First-principles data

| Compound | Space group | Method | Remark | Result |
|---|---|---|---|---|
| Ba3Y4O9 | R3 | DFT-r2SCAN | - | volume 17.0 Å³ per atom |
| NaCa4HO4 | I4/m | r²SCAN+rVV10 | - | volume 13.8 Å³ per atom |
| Ag(100)\|NiO\|MnO | - | VASP (PBE+U) | - | work function 2.84 eV; ordering energy 39.2 meV; work of separation 0.474 J/m² |
| delafossite YCuO2 | R-3m | r²SCAN+rVV10 | - | magnetic moment 0.00 μB per atom |
| hBN:C [C_B at (0,0), (1,-1), (1,1) + C_N at (-1,-1), (0,0), (1,0)] | - | r²SCAN Berry phase and orbital centroids | - | Stark dipole 19.4 D |
| Ba2PdAu | Fm-3m | DFT-r2SCAN | - | density 7.93 g/cm³; energy above competing phases 40 meV/atom; cohesive energy 3.55 eV/atom; states at Fermi level 0.48 per eV per atom |
| GdOI | R-3m | r²SCAN+rVV10 | - | magnetic moment 0.00 μB per atom |
| AgIn2I3 | R-3 | DFT-HSE06 | - | computed least direct gap 2.66 eV |
| CoAl3O6 | R3 | DFT-r2SCAN | - | bulk modulus 259 GPa |
| Ga-doped SiGe (35% Ge, [Ga] = 10^19.4 cm⁻³) grown at 400 °C | - | HSE (25% exact exchange in Si, 33% in Ge) defect energies in mass action | - | log10 of the holes per cm³ 19.40; supersaturation 0.215 eV |
| Hf3Cu4Sn4 | C2/m | DFT-r2SCAN | - | volume 18.2 Å³ per atom |
| HoRu3B2 | P6/mmm | DFT-r2SCAN | 4f levels left out | computed band gap 0.00 eV |
| zirconium phosphite (Zr(HPO3)2) | P-3 | r²SCAN+rVV10 | - | density 3.08 g/cm³; energy above competing phases -19 meV/atom; cohesive energy 5.50 eV/atom |
| H\|Si1Ge1\|Br at −1.5% strain with 20×10¹² electrons per cm² | - | Our DFT code (LDA, charged gate) | - | Stark shift of the gap -74 meV; capacitance-equivalent thickness 1.60 nm |
| Sr–O in Al6Ga30N36 | - | HSE06 level and multiphonon plus radiative capture, with detailed balance | - | DLTS peak temperature 313 K |
| Cs2Ag3Te2F(001) surface | C2/m | r²SCAN+rVV10 | - | surface energy 0.24 J/m² |